Simulation summary

Q: What does DFT-PBEsol give for the (10-11) surface of EuCd2Sb2 [P-3m1] (10.7 Å film)?
A: The work function is 3.54 eV.

Task: estimate the DFT-PBEsol result for the (101) surface of AuAg2S2 [I4/mmm] (7.2 Å film).
Answer: work function 5.47 eV

Q: What does HSE12s+SOC give for a (100) surface slab of TiGeO4 (thickness ≈ 9 Å, indices referred to the ordered cell, Nb substituted for the outermost Ti) (remark: doubtful: this k-mesh is coarse for a metal)?
A: The work function is 4.45 eV.

Task: estimate the DFT (LDA) result for the (110) surface of Pt5Pd [P4/mmm] (3.9 Å film).
Answer: work function 5.94 eV

Q: What does r2SCAN+rVV10 give for the (100) surface of NdRu2Ge2 [I4/mmm] (4.2 Å film)?
A: The work function is 4.33 eV.

Q: What does DFT-r2SCAN give for a (11-20) film of ZrAuGa (about 9 Å thick, with Cu for the outermost Au)?
A: The work function is 4.22 eV.

Task: estimate the DFT-HSE06 result for the (101) face of strontium bismuth fluoride Sr2BiF2 [I4/mmm, #139] (15.5 Å slab) (remark: doubtful).
Answer: work function 2.01 eV

Task: estimate the DFT-r2SCAN result for the (100) face of Ba8Ca intermetallic [I4/mmm, #139] (12.8 Å slab).
Answer: work function 2.33 eV

Q: What does EV93 give for the (001) surface of Ca2In2Bi3 [C2/m] (10.5 Å film)?
A: The work function is 3.45 eV.

Task: estimate the DFT-r2SCAN result for the (100) face of SrMgAu5 intermetallic [I-4m2, #119] (3.6 Å slab).
Answer: work function 4.78 eV

Q: What does DFT (LDA) give for a (11-20) film of RuAgCu2 (about 8 Å thick, with Rh for the outermost Ag)?
A: The work function is 4.72 eV.

Task: estimate the DFT-r2SCAN result for the (110) surface of LiTaCoAl [F-43m] (16.6 Å film).
Answer: work function 3.47 eV

Q: What does DFT-PBEsol give for the (11-20) face of MgGa intermetallic [P-6m2, #187] (6.3 Å slab)?
A: The work function is 3.50 eV.

Q: What does DFT-PBEsol give for the (110) face of Sr3Cu2In4 intermetallic [C2/m, #12] (4.3 Å slab)?
A: The work function is 2.91 eV.

Task: estimate the HSE12 result for the (100) surface of BaCo2B2 [I4/mmm] (12.6 Å film).
Answer: work function 3.21 eV

Q: What does r2SCAN+rVV10 give for the (101) surface of Pt2Ni3Al5 [P4/mmm] (11.6 Å film)?
A: The work function is 4.41 eV.

Task: estimate the HISS result for the (100) surface of BaZn2InSn [P4/nmm] (7.0 Å film).
Answer: work function 3.51 eV

Task: estimate the DFT (LDA) result for the (110) face of MoIr3Al2 intermetallic [P4/mmm, #123] (8.1 Å slab).
Answer: work function 5.12 eV

Q: What does DFT-r2SCAN give for ordered InAs0.5Sb0.5(100) surface [C2/m, #12] (13.5 Å slab)?
A: The work function is 4.17 eV.

Q: What does r2SCAN+SOC give for the (101) face of VAu3 intermetallic [P4/nmm, #129] (9.1 Å slab)?
A: The work function is 4.81 eV.

Q: What does DFT-PBEsol give for the (110) face of Y3Ru2Au intermetallic [P4/mmm, #123] (7.2 Å slab)?
A: The work function is 3.74 eV.

Q: What does DFT-PBEsol give for the (101) face of YbPb intermetallic [P4/mmm, #123] (5.5 Å slab)?
A: The work function is 3.45 eV.

Q: What does DFT-PBEsol give for a Bi substitutional on Sn in a sheet of titanium nickel tin sulfide TiNiSnS3 (1-in-6 replacement) (remark: doubtful)?
A: The work function is 4.46 eV.

Task: estimate the DFT-HSE06 result for the (010) face of Nb5Cr intermetallic [Cmmm, #65] (20.0 Å slab) (remark: doubtful: the k-mesh, or the interpolation on it, may be too coarse).
Answer: work function 4.65 eV

Task: estimate the HSE06+D3(BJ) result for a 2D slab of niobium cobalt telluride NbCoTe2 [Cmce, #64] (2-layer).
Answer: work function 4.68 eV

Q: What does DFT-PBEsol give for a (110) surface slab of TiV2 intermetallic (≈9 Å thick, Ti → Hf substitution at the outermost Ti sites)?
A: The work function is 4.48 eV.

Q: What does r2SCAN+rVV10 give for the (100) face of CoCu4Al5 intermetallic [C2/m, #12] (15.0 Å slab)?
A: The work function is 4.23 eV.

Q: What does rev-vdW-DF2 give for the (101) surface of Rh3Si [I4/mcm] (10.8 Å film)?
A: The work function is 5.20 eV.

Task: estimate the DFT-r2SCAN result for a (100) film of LaAg4Al2 (about 10 Å thick (on the ordered crystal's own axes), with Au for the outermost Ag).
Answer: work function 4.15 eV

Task: estimate the TASK result for the (110) surface of Ta3Ru [Fm-3m] (9.0 Å film).
Answer: work function 4.26 eV

Q: What does DFT (LDA) give for the (101) face of Ta4FeZn intermetallic [P4/mcc, #124] (5.8 Å slab)?
A: The work function is 4.03 eV.

Q: What does vdW-DF-cx give for La2SbSe(11-20) surface [R-3m, #166] (11.1 Å slab)?
A: The work function is 2.76 eV.